Compound  Space group  Theory  Average DOS within approximately ±0.4 eV of the Fermi level [states/eV per atom]
Sr₂CuGa  No. 160  rev-vdW-DF2  0.796